Q: What does r2SCAN+rVV10 give for an O atom (bonded to H and C, and to Si of the surface) of intact adsorbed BuOH on dehydrated a-SiO2 surface carrying free OH groups (1.4 per nm²) alongside strained, exposed Si atoms (coverage 0.69 per nm²) (remark: one small patch, and a learned potential made the glass; the surface is metastable, as it has a lower form)?
A: The d_O-H is 0.97 Å, the d_O-C is 1.49 Å, the bond length between adsorbate O and surface Si is 1.82 Å and the height z (z = 0 at the top heavy atom of the adsorbate-free surface) is 0.1 Å.

Q: What does r2SCAN+rVV10 give for a surface O atom (bonded to H and 2 Hf; accepting an H bond from O, donating an H bond to O; 0.2 Å below the adsorbate-free surface's top heavy atom) beside reacted acetylacetone (enol) (split into C5H7O2 (on Hf) and H (on O)) on surface-hydroxylated m-HfO2(001) (7.6 OH_br/nm²) (coverage 0.95 per nm²) (remark: other products may be lower)?
A: The d_O-H is 1.01 Å, the shortest O–Hf bond length is 2.12 Å, the longest O–Hf bond length is 2.14 Å, the H-bond distance as acceptor, measured to the H on the donor O is 1.73 Å and the H···acceptor distance of the hydrogen bond donated to O is 1.60 Å.

Q: What does r2SCAN+rVV10 give for a surface O atom (bonded to H and 2 Al, and to Ti of the adsorbate; donating 2 H bonds to O; level with the adsorbate-free surface's top heavy atom; one of 3 alike) beside intact adsorbed TiI4 on hydroxylated α-Al2O3(0001), with 15.3 bridging OH per nm² (coverage 0.73 per nm²)?
A: The d_O-H is 0.99 Å, the shortest O–Al bond length is 1.92 Å, the longest O–Al bond length is 2.00 Å, the surface–adsorbate O–Ti bond length is 2.18 Å and the shortest H···O distance as hydrogen-bond donor is 2.02 Å.

Q: What does r2SCAN+rVV10 give for an O atom (bonded to H and Si, and to Ru of the surface) of intact adsorbed SiMe3(OH) on bare RuAl(110) (coverage 1.00 per nm²)?
A: The d_O-H is 0.96 Å, the d_O-Si is 1.69 Å, the bond length between adsorbate O and surface Ru is 2.27 Å and the height z (z = 0 at the top heavy atom of the adsorbate-free surface) is 2.4 Å.

Q: What does r2SCAN+rVV10 give for a surface O atom (bonded to H and Si; level with the surface's top heavy atom; one of 9 alike) of Si(111), with one OH on each top Si atom (remark: an idealized termination)?
A: The d_O-H is 0.96 Å and the d_O-Si is 1.67 Å.

Task: estimate the r2SCAN+rVV10 result for a surface O atom (bonded to H and 2 Zn, and to Mg of the adsorbate; 0.3 Å below the adsorbate-free surface's top heavy atom; one of 2 alike) beside intact adsorbed MgCp2 on amorphous InGaZnO4 with 6.9 OH per nm² (coverage 0.86 per nm²) (remark: one small patch, and a learned potential made the glass; the surface is metastable, as it has a lower form; partly dissociated, with a bond stretched by over 18%; a bond of the surface opens).
Answer: d_O-H 0.96 Å, shortest O–Zn bond length 1.99 Å, longest O–Zn bond length 2.24 Å and surface–adsorbate O–Mg bond length 2.00 Å

Q: What does r2SCAN+rVV10 give for a surface O atom (bonded to H and Zn; accepting 2 H bonds from O; 0.6 Å above the adsorbate-free surface's top heavy atom) beside intact adsorbed EtOH on hydroxylated wz-ZnO(0001) (5.6 μ-OH nm⁻²) (coverage 0.92 per nm²) (remark: the slab has an unscreened polarization field; at best metastable, as a reacted form is lower; a bond of the surface opens)?
A: The d_O-H is 0.96 Å, the d_O-Zn is 1.98 Å and the minimum H···A hydrogen-bond distance with this atom as acceptor A and O as donor is 1.33 Å.

Q: What does r2SCAN+rVV10 give for a surface O atom (bonded to H and Zr, and to Hf of the adsorbate; 0.8 Å above the adsorbate-free surface's top heavy atom) beside reacted Hf(NEtMe)4 (turned into C12H33HfN4 (with H from the slab, on O and Zr)) on surface-hydroxylated m-ZrO2(-111) (4.5 OH_br/nm²) (coverage 0.75 per nm²) (remark: other products may be lower)?
A: The d_O-H is 0.96 Å, the d_O-Zr is 2.16 Å and the surface–adsorbate O–Hf bond length is 2.10 Å.

Task: estimate the r2SCAN+rVV10 result for a surface O atom (bonded to H and 3 Mo; 0.2 Å above the adsorbate-free surface's top heavy atom) beside reacted hexafluoroacetylacetone (enol) (split into C5HF6O2 (on Mo) and H (on O)) on Mo(110) with half a monolayer of O adsorbed at three-fold hollows in a (2×1) pattern (coverage 0.89 per nm²) (remark: other products may be lower).
Answer: d_O-H 0.97 Å, shortest O–Mo bond length 2.11 Å and longest O–Mo bond length 2.23 Å